Calculated properties

Q: What does r2SCAN+rVV10 give for H/InP(110) with 8.2 H atoms nm⁻² adsorbed on the originally clean surface (lateral cell area of 1.47 nm²) (remark: from a provisional projection)?
A: The mean H-P ICOHP (added H bonded to 1 P) is -6.44 eV and the mean H-P bond order ICOBI (added H bonded to 1 P) is 0.96.